[LDA] beta-quartz silica, +1% equibiaxial strain in (11-20): electron band mass = 0.53 mₑ [measured: SiO2 (amorphous): electron mass 0.5 m_e (film, tunnelling effective mass, thermally grown thin oxide, Fowler-Nordheim tunnelling)]
[LDA] Zr2TiGeO8 (space group Cm), -2.4% equibiaxial strain in (010) (remark: doubtful): electron band mass = 4.45 mₑ
[PBE] Y2SSe2 (space group P-6m2), lattice parameters set to La2SSe2 values: electron band mass = 0.98 mₑ
[RPBE] BePb3S3Se (space group R3m): electron band mass = 0.82 mₑ
[PBE] GeSi3O8 (space group Cmmm), +3% equibiaxial strain in (001): electron band mass = 0.39 mₑ
[PBE] SnGe2O6 (space group C2), +2.4% equibiaxial strain in (001): electron band mass = 0.43 mₑ
[PBEsol] Mg2GeSiN4 (space group Pc), [100], [010] shear strain component = +4.5%: electron band mass = 0.30 mₑ
[r2SCAN] GeSi4C5 (space group R3m): electron band mass = 0.30 mₑ